First-principles data

Task: estimate the r2SCAN+U result for KLaPuBr6 (P-31c).
Answer: on-site magnetic moment m_La 0.06 μ_B and on-site magnetic moment m_Pu 5.53 μ_B

Q: What does r2SCAN+rVV10 give for CuMn2Te4 (Fd-3m)?
A: The on-site magnetic moment m_Cu is -0.11 μ_B, the on-site magnetic moment m_Mn is 3.91 μ_B and the on-site magnetic moment m_Te is -0.13 μ_B.

Q: What does r2SCAN+rVV10 give for AmTl9Po6 (I4/m)?
A: The on-site magnetic moment m_Am is 6.42 μ_B.

Task: estimate the r2SCAN+U result for Ni4CoO8 (C2/m).
Answer: on-site magnetic moment m_Co -0.05 μ_B

Task: estimate the r2SCAN+U result for Li3FeV(P2O7)2 (P1).
Answer: on-site magnetic moment m_Fe 3.41 μ_B and on-site magnetic moment m_V 1.56 μ_B

Task: estimate the r²SCAN result for Rh6PdPt2 (P42/mnm).
Answer: on-site magnetic moment m_Pd 0.04 μ_B and on-site magnetic moment m_Pt 0.04 μ_B

Q: What does r²SCAN give for GdRuSi (P4/nmm)?
A: The on-site magnetic moment m_Gd is 7.23 μ_B.

Q: What does r²SCAN give for TiFeCo2 (P4/mmm)?
A: The on-site magnetic moment m_Ti is -0.31 μ_B, the on-site magnetic moment m_Fe is 3.13 μ_B and the on-site magnetic moment m_Co is 1.62 μ_B.

Task: estimate the r2SCAN+rVV10 result for CuMoTeO6 (P-421m).
Answer: on-site magnetic moment m_Cu 0.71 μ_B

Task: estimate the r2SCAN+rVV10 result for K2LiMnAs2 (Ibam).
Answer: on-site magnetic moment m_Mn 3.87 μ_B and on-site magnetic moment m_As -0.10 μ_B

Task: estimate the r2SCAN+rVV10 result for LaZrSb (P4/nmm).
Answer: on-site magnetic moment m_La 0.22 μ_B and on-site magnetic moment m_Zr 0.03 μ_B

Q: What does r²SCAN give for ScMn3B2 (P6/mmm)?
A: The on-site magnetic moment m_Sc is -0.28 μ_B, the on-site magnetic moment m_Mn is 2.16 μ_B and the on-site magnetic moment m_B is -0.20 μ_B.